the reaction CH3OH* → CH2OH* + H* on Ru(0001) precovered with 1.3 cod per nm² (1.59 nm² cell, cod: 1,5-cyclooctadiene) was studied in harmonic transition-state theory on RPBE//rev-vdW-DF2 (remark: any barrier to entering the layer is left out), where its log10 of the reactive uptake coefficient at 300 °C, excluding site blocking by the layer equals -11.8. the reaction AlH3(N(CH3)3)* → AlH2(N(CH3)3)* + H* on Mo(110) precovered with 2.9 (CH3)3CN per nm² (1.75 nm² cell) was studied in harmonic transition-state theory on optB88-vdW//rev-vdW-DF2 (remark: the same calculation in rev-vdW-DF2 missed its lab check on clean surfaces' barriers; may be too fast, as any rise to the separated fragments isn't counted), where its log10 of the reactive uptake coefficient at 300 °C, excluding site blocking by the layer equals 0.0. Within harmonic transition-state theory on rev-vdW-DF2, the reaction Ir(C2H4)2(Cp)* → Ir(cyclo[CCHCHCHCH])(C2H4)2* + H* on Ir(211) precovered with 1.6 (Cp) per nm² (1.82 nm² cell) (remark: this method missed its lab check on clean surfaces' barriers; may be too fast, as any rise to the separated fragments isn't counted) is found to have a log10 of the reactive uptake coefficient at 300 °C, excluding site blocking by the layer of 0.0. the dissociation of adsorbed N2H4 into 2 adsorbed NH2 on Rh(211) at a Cp precoverage of 1.7 nm⁻² (slab area 1.78 × 10⁻¹⁴ cm² per cell) was studied in harmonic transition-state theory on RPBE//rev-vdW-DF2 (remark: the search may have missed a lower arrangement of the layer; any barrier to entering the layer is left out), where its log10 of the reactive uptake coefficient at 300 °C, excluding site blocking by the layer equals -0.6.